Calculated properties

| Crystal | Symmetry | Case | Theory | Remark | Result |
|---|---|---|---|---|---|
| InGa2As2Sb | I-4m2 | (100) surface, 4.2 Å film | HSE12 | - | ionization potential 5.39 eV |
| YRhPO | P4/nmm | (100) surface, 3.9 Å film | PBEsol | doubtful | density of states within about 0.2 eV of the Fermi energy 0.868 states/eV per atom |
| Rh5Pd | P4/mmm | (110) surface, 7.6 Å film | PBEsol | - | specific surface energy 2.68 J/m2 |
| PdAl6Ge2 | P31m | neutral palladium-on-aluminum antisite (PdAl) (11-fold site), 27-atom cell, chemical potentials of the pure elements | PET-MAD-S 1.6 (machine-learned potential) | - | E_form -1.37 eV |
| LaOsGe3 | I4mm | (100) surface, film 8.8 angstroms in thickness | r2SCAN+D3(BJ) | doubtful | density of states within about 0.2 eV of the Fermi energy 0.465 states/eV per atom |
| γ-WO3 | - | substitutional lead on the tungsten site (PbW) (site 2 of 2), 1 of 8 replaced | PBEsol | doubtful | energy of substitution 9.61 eV |
| Mn5Ga6 | Immm | - | SevenNet-l3i5 (machine-learned potential) | - | bulk elastic modulus 91 GPa |
| RhPtGe2 | Pmn2_1 | (010) surface, film 11.1 angstroms in thickness | LDA | - | workfunction 5.00 eV |
| VO | P4/nmm | (001) surface, film 13.4 angstroms in thickness | PBEsol+U | - | total magnetic moment per atom 0.83 μB per atom |
| MnCo3Al2 | P-3m1 | substitutional gallium on the aluminum site (GaAl) (site 3 of 3), 1 of 12 replaced | HISS | - | density of states within about 0.4 eV of the Fermi energy 0.317 states/eV per atom; spin polarisation of the electronic states near the Fermi level -37.97 %; total spin magnetic moment of the cell 47.3 μB; maximum site-projected spin moment 3.801 μB |
| Ti3Pt5 | P4/mmm | (110) surface, film 9.3 angstroms in thickness | HSE06 | - | density of states within about 0.2 eV of the Fermi energy 0.494 states/eV per atom |
| In3GaAl4N8 | P3m1 | neutral nitrogen vacancy (VN) (site 4 of 8), calculated in a cell of 48 atoms | HSE06 | - | calculated largest energy gap near the Fermi level 0.668 eV; calculated HOMO-LUMO gap 0.614 eV; total spin magnetic moment of the cell 1 μB; maximum site-projected spin moment 0.072 μB |
| Ga6PSb5 | Pm | substitutional silicon on the gallium site (SiGa) (site 2 of 6), 1 of 12 replaced | HSE06 | - | density of states within about 0.4 eV of the Fermi energy 0.063 states/eV per atom |
| SrMg2In6 | Immm | (100) surface, film 4.4 angstroms in thickness | MACE-MPA-0 (machine-learned potential) | - | specific surface energy 0.51 J/m2 |
| Au2Ga2Sn | P63/mmc | (0001) surface, 6.4 Å film | HSE06 | doubtful | workfunction 4.27 eV |
| KAuCdS2 | P2/c | - | HSE06 | - | formation energy -0.80 eV atom⁻¹ |
| ScHf3Al8 | P3m1 | neutral aluminum vacancy (VAl) (site 2 of 4), calculated in a cell of 36 atoms | PBEsol | - | density of states within about 0.4 eV of the Fermi energy 0.537 states/eV per atom |
| Ag3GeS4 | I-42m | neutral He interstitial, 32-atom cell, from the pure elements | r2SCAN | - | E_form 0.65 eV |
| CuNb2O6 | P-1 | substitutional silver on the copper site (AgCu), 1 of 4 replaced | r2SCAN | not the ground state | energy of substitution 1.14 eV |
| TaVGe | Pnma | (010) surface, film 3.4 angstroms in thickness | HSE06 | - | density of states within about 0.2 eV of the Fermi energy 0.449 states/eV per atom |
| Ca2IrRh3 | R-3m | neutral iridium vacancy (VIr), calculated in a cell of 24 atoms | LDA | doubtful: the average over energy may be far from the value at the Fermi level itself, and can even change the other way | density of states within about 0.4 eV of the Fermi energy 1.077 states/eV per atom |
| TiSnPtSe6 | P312 | sheet, 4-layer | HSE06 | - | calculated band-gap energy 1.01 eV |
| BaAgHgGa3 | P6_3/mmc | - | HSE12s | doubtful | mixing energy relative to BaAg2Ga3 and BaHg2Ga3 in the P6/mmm structure -5.876 meV atom⁻¹ |
| YHOSe | P2_1/m | (100) surface, film 10.3 angstroms in thickness | LDA | - | electron affinity χ 3.23 eV |